Vanadium (V, which isn't a vacancy) on Ti's site in anatase TiO2 (I41/amd) (charge +2, spin 1/2, about C1 symmetry, nucleus: Ti with 6 O at 1.88 to 2.23 Å, 2.23 Å from the atom with the most spin) was studied in PBEsol on HSE06 geometries (remark: hardly checked against measurements for such a metal; a lower, rearranged state exists), where its ⁴⁷Ti Fermi contact term a_iso equals 1.70 MHz and its dipolar hyperfine constant T for ⁴⁷Ti (A∥ = a_iso + 2T) equals 0.06 MHz.